DFT (PBEsol) predicts that RuNi3InSi7 (space group Cmc2_1) (far configuration) has a shortest distance between the two In atoms of 4.720 Å.
r2SCAN meta-GGA gives Sn3InGe11C3 (space group P1) (intermediate pair configuration) a shortest distance between the two In atoms of 3.374 Å.
r2SCAN meta-GGA gives Ca10InHg5 (space group Cmmm) (closely spaced dopants) a shortest distance between the two In atoms of 2.942 Å.